Q: What does binary-encounter-Bethe (BEB) theory on G0W0 levels//ωB97X-D3(BJ) give for gaseous Ru(CO)4(PF3) (name: tetracarbonyl(trifluorophosphine)ruthenium) (remark: not checked against measurements)?
A: The Maxwellian-averaged ionization rate coefficient at an electron temperature of 2 eV is 5.5e-16 m³/s, the Maxwellian-averaged ionization rate coefficient at an electron temperature of 3 eV is 3.8e-15 m³/s, the Maxwellian-averaged ionization rate coefficient at an electron temperature of 5 eV is 2.4e-14 m³/s and the Maxwellian-averaged ionization rate coefficient at an electron temperature of 10 eV is 1.3e-13 m³/s.

Task: estimate the PBEsol ΔSCF on HSE06 geometries result for an O atom (bonded to 1 Si at 1.62 Å and 1 Hf at 2.02 Å with an angle of 149°; 2.5 Å from the defect's centre; 1.3 Å into the amorphous SiO2 from the interface) at an O vacancy with added 2 H (charge +2; 0.9 Å into the monoclinic HfO2 from the interface) in a stack of monoclinic HfO2(001) on amorphous SiO2 (remark: atoms' shifts narrowly missed their lab check; one small model of the interface; includes this model's interface dipole).
Answer: ΔBE of O 1s (reference: mean line inside monoclinic HfO2, defect absent) 0.66 eV, O 1s binding-energy shift excluding final-state screening, referenced to the average inside monoclinic HfO2 without the defect -0.06 eV and final-state relaxation contribution to the O 1s BE shift relative to the average for atoms inside pristine monoclinic HfO2 0.72 eV

Q: What does r2SCAN+rVV10//rev-vdW-DF2 give for SiH(CH3)3 on Ru(0001) with 5.9 preadsorbed Cl atoms per nm² (1.02 nm² cell) (remark: the same calculation in rev-vdW-DF2 missed its lab check on clean surfaces)?
A: The adsorption energy E_ads (negative = bound) is -0.86 eV.

Q: What does DD-r2SCAN give for a vacancy on the Zn sublattice complexed with Al at the Ga position (VZn–AlGa) in InGaZnO4 (#10) (with its cations ordered, net spin 0 μB at charge 0 and 1 μB at charge -1, in a metastable form at charge 0) (remark: one charge is never the lowest (negative U); may be a broken-symmetry spin state)?
A: The E(1-/0) - E_VBM is 1.46 eV and the E_CBM - E(1-/0) is 2.62 eV.

Q: What does LDA on r2SCAN+rVV10 geometries give for an isolated slab with 5 metal-atom layers built from bulk P42/nmc Hf0.5Zr0.5O2 in the (101) orientation (indexed on a 3.6 × 3.6 × 5.2 Å cell, Hf and Zr in alternate planes, with 5 H2O taken up on each face per 45 Å² cell) (remark: the same calculation in r2SCAN+rVV10 missed its lab check; it may have no barrier to the lower form; only metastable)?
A: The surface energy σ (mean of both faces, relative to the crystal and free H2O at 0 K) is -1.04 J/m^2.

Q: What does r2SCAN-D4//ωB97X-D3(BJ) give for the gas-phase ligand exchange BBr3 + Al(N(CH3)2)3 → BBr2N(CH3)2 + Al(N(CH3)2)2Br (remark: not checked against measurements)?
A: The enthalpy change of the reaction at 298 K is -157.5 kJ/mol.

Q: What does rev-vdW-DF2 give for the reaction Ru(dmbd)(CO)3* → Ru(CO)3* + dmbd* on Al-terminated RuAl(100) precovered with 22.3 Ru per nm² (1.61 nm² cell, dmbd: 2,3-dimethylbutadiene) (remark: this method missed its lab check on clean surfaces' barriers; an adsorbed state may be short-lived; it may split as it lands; the surface itself rearranges; the layer rearranges into a higher form than its reference, and a lower one may exist; the search may have missed a lower arrangement of the layer; no saddle was found on the path)?
A: The energy of the highest point on the proposed path relative to the adsorbed reactant is 0.14 eV.

Q: What does HSE06 on r2SCAN geometries give for a Zn atom (neighbours O at 1.93, 2.06, 2.07 and 2.08 Å; nearest metal In at 3.06 Å; 3.12 Å from the defect) at an O vacancy holding one H (charge 0; as H on metal; the missing O was bonded to 2 In and 2 Zn; nearest metals Zn at 1.9 Å, In at 2.3 Å, In at 2.3 Å, Zn at 2.5 Å and Zn at 3.1 Å) in amorphous In-Ga-Zn oxide (In:Ga:Zn = 3:1:1) (remark: a learned potential made the glass; it may ionize in a larger cell; this form is never the stable one in HSE06)?
A: The atomic s spin population ρs in the PAW sphere is 0.019 electrons, the α minus β p-electron population in the atom's PAW sphere is 0.013 electrons and the nd↑ − nd↓ in the atom's PAW sphere is 0.007 electrons.

Q: What does optB88-vdW//rev-vdW-DF2 give for the reaction Pt(CH3)3(Cp)* → Pt(CH3)2(Cp)* + CH3* on Si-terminated PtSi(011) (axes b < a < c) precovered with 5.7 Cl per nm² (1.58 nm² cell) (remark: the same calculation in rev-vdW-DF2 missed its lab check on clean surfaces' barriers; the surface itself rearranges)?
A: The energy barrier for the surface reaction from the adsorbed initial state is 1.01 eV and the transition-state energy relative to the gas-phase reactant is 0.41 eV.

Task: estimate the PBEsol on HSE06 geometries result for Ta at the Al position (TaAl) in wurtzite AlN (charge -1, spin 3/2, about Cs symmetry, nucleus: N with 3 Al at 1.82 to 1.86 Å and 1 Ta at 2.08 Å, 2.08 Å from the atom with the most spin, mean of 2 alike) (remark: sensitive to the k-mesh).
Answer: a_iso(¹⁴N) 2.59 MHz, axial part b of the ¹⁴N hyperfine interaction (A∥ = a_iso + 2b) -0.87 MHz and Voronoi spin population of the atom 0.146 electrons

Task: estimate the optB86b-vdW on r2SCAN geometries result for Sc impurity in Zr (#194) (remark: the same calculation in r2SCAN missed its lab check on differences between solutes).
Answer: Q_vac (equilibrium, from the most stable site) 2.80 eV

Task: estimate the B3LYP-D4/C-PCM result for the third transition state in the aqueous cleavage of the Sn-O bond of Sn(OH)-OSnOH (a cluster model of SnO) by H2O2 (keeping its O-O bond) (3 further explicit waters, etchant at 1 mol/L, a path on which the metal first binds the new group; at this point: Sn-O breaks and H transfer).
Answer: Sn(central)–O(leaving) bond length 3.161 Å and magnitude of the unstable-mode frequency 43 1/cm

Task: estimate the r2SCAN result for Zn at the Ga position complexed with Si at the Ga position (ZnGa–SiGa) in cubic GaAs (charge 0, Cs symmetry, local vibrational mode: the highest of 3).
Answer: vibrational frequency in the harmonic approximation 383 1/cm, harmonic vibrational frequency (64-site supercell, single k-point) 384 1/cm and ω_harm (defect ²⁸Si → ³⁰Si) 372 1/cm

Q: What does RPBE on r2SCAN geometries give for an additional antimony atom in the amorphous W64B20N16 matrix (relaxed from the largest voids, mean over sites) (remark: the same calculation in r2SCAN missed its lab check; a learned potential made the glass; the glass settled further at some sites; other atoms move most in some hops; single hops understate the barrier to diffusion)?
A: The minimum migration energy for one hop is 2.19 eV and the solution energy at the saddle point of the lowest-barrier hop, relative to bulk Sb is 4.53 eV.

Task: estimate the TASK on r2SCAN+rVV10 geometries result for a short-circuited SrNbO3/KNbO3/SrNbO3 (001) capacitor with a tetragonal P4mm film and SrO-terminated electrodes (17 cation planes thick, ending in NbO2, cubic perovskite SrNbO3 strained to fit the film, started as one domain, polarity named as it started) (remark: the same calculation in HSE06 missed its lab check; the film split into two opposed domains, so its polarization and field are only means; sensitive to the k-mesh; carriers spilled into the film in r2SCAN+rVV10, so barriers and fields reflect a pinned band edge, not the interface; rough, as the potential in the film isn't linear).
Answer: Schottky barrier for electrons ΦBn (P away from the contact) -0.46 eV, φBn at the interface where P points from the film into the electrode -0.35 eV, depth of the valence-band maximum below the electrode Fermi level (P away from the interface) 2.88 eV and p-type SBH (polarization into the interface) 2.77 eV

Task: estimate the BEEF-vdW on rev-vdW-DF2 geometries result for an ordered monolayer of the silanetriol C4H12O3Si (O-H* + R-Si(OH)3 → O-Si(OH)2R* + H2O, R = butyl) on monoclinic HfO2(-111), hydroxylated with 2.3 singly coordinated (terminal) OH and 2.3 bridging OH per nm² (remark: not checked against measurements; the silanes aren't cross-linked; a small difference, which magnifies errors; at one density or more, protons moved, so the layer isn't quite the equation's product; at one density or more, includes a rearrangement of the surface).
Answer: ΔE_rxn per additional molecule for a coverage change from 2.29 to 4.58 nm⁻² (exothermic if negative) -0.3 eV

Task: estimate the LAK on r2SCAN geometries result for an O atom (bonded to 3 In and 1 Zn; 2.34 Å from the defect) at an O vacancy (charge 0; the missing O was bonded to 3 In and 1 Zn; nearest metals Zn at 1.8 Å, In at 1.8 Å, In at 2.5 Å, In at 2.7 Å and Zn at 3.8 Å) in amorphous ternary oxide containing indium and zinc in a mole ratio of 2 to 1 (remark: such values missed their lab check; a learned potential made the glass).
Answer: ¹⁷O quadrupolar coupling constant C_Q -2.06 MHz

Task: estimate the TASK on r2SCAN geometries result for Zn2SnO4 (P4122) with Ge on 6.25% of the Sn sites (7.7×10²⁰ cm⁻³) (periodic array of neutral dopants, at the undoped r2SCAN lattice, no spin-orbit coupling) (remark: not checked against measurements).
Answer: electron–dopant scattering potential (rms matrix element × cell volume) for states 0.63 Å⁻¹ apart and 1.11 eV from the band edge 18 eV Å³

Task: estimate the ωB97M-V/SMD//B3LYP-D4 with no outer waters result for the [La(C2H7O7P2)(H2O)7]²⁺ complex in water (capped square antiprismatic, singlet, ligand bound by 2 phosphoryl O, protonated at alcohol O and phosphoryl O ×3; ligand, in any protonation state: 1-hydroxyethane-1,1-diphosphonate).
Answer: La charge in Knizia's intrinsic atomic orbital scheme 1.68 e, intrinsic atomic orbital charge on the 1-hydroxyethane-1,1-diphosphonate ligand -0.49 e, average intrinsic atomic orbital (IAO) charge per coordinated water molecule 0.12 e and max q_IAO(H) 0.450 e

Task: estimate the ωB97X-D3(BJ) result for the pre-reactive complex for gas-phase ligand exchange between SnH3(CH3) and AlH3 to form SnH4 and AlH2(CH3) (singlet).
Answer: S_rel (298 K, 1 bar, separated reactants as zero) -116.7 J/(mol K), r_Sn–Al (extra reactant–reactant bond) 3.08 Å, Mayer bond index of the additional Sn–Al bond joining the two reactants 0.21, r_H–Al (extra reactant–reactant bond) 1.87 Å, Mayer bond index of the additional H–Al bond joining the two reactants 0.27 and net charge of the first reactant fragment from Hirshfeld population analysis 0.19 e

Q: What does harmonic transition-state theory on optB88-vdW//rev-vdW-DF2 give for the reaction Ni(tmeda)Cl2* → Ni(tmeda)Cl* + Cl* on Al/Ni-terminated NiAl(110) precovered with 7.3 CH3 per nm² (1.64 nm² cell, tmeda: tetramethylethylenediamine) (remark: the same calculation in rev-vdW-DF2 missed its lab check on clean surfaces' barriers; any barrier to entering the layer is left out; only an estimate, as no saddle converged; may be too fast, as any rise to the separated fragments isn't counted)?
A: The log₁₀ of the reaction probability per gas-surface collision at 300 °C, without blocking by the layer is -0.1.

Q: What does r2SCAN+rVV10 give for the band of the Ge-C stretch of CH3 bonded to Ge (one mode per cell) at the reacting site before the step CH3* + H* → CH4(g) (at two bonded surface atoms (Ge-CH3 and Ge-H)) on otherwise hydrogen-covered silicon (110) face (1.3 nm² cell)?
A: The bond length averaged over the stretching bonds is 1.981 Å and the Cartesian spring constant between the bonded atoms along the internuclear axis is 10.9 eV/Å².

Q: What does r2SCAN give for an O atom (bonded to 4 Zn; 3.97 Å from the defect) at interstitial H (charge -1; as a hydroxyl; nearest metals Zn at 2.4 Å, Zn at 2.4 Å, Zn at 2.4 Å, Zn at 2.6 Å and Zn at 2.7 Å) in amorphous ternary oxide containing indium and zinc in a mole ratio of 1 to 5 (remark: such values missed their lab check; a learned potential made the glass; metals trap two of the electrons, and in HSE06 such forms are almost never as stable as charge +1; includes a lasting rearrangement of the glass)?
A: The ¹⁷O quadrupolar coupling constant C_Q is 1.13 MHz and the asymmetry parameter η of the electric field gradient tensor is 0.29.

Task: estimate the HSE06 result for Cl at the C position complexed with C on the Si site (ClC–CSi) in 4H-SiC (4H polytype, charge 0, spin 1/2, on the hexagonal site of C and the quasi-cubic site of Si, about Cs symmetry, nucleus: Si with 4 C at 1.88 to 1.91 Å and 1 Si at 2.65 Å, 2.65 Å from the atom with the most spin, mean of 2 alike).
Answer: Voronoi spin population of the atom 0.058 electrons, s contribution to the site's PAW-sphere spin magnetisation 0.002 electrons, net p-electron spin within the atom's projector augmented-wave sphere 0.002 electrons and atomic d spin population ρd (PAW sphere) 0.015 electrons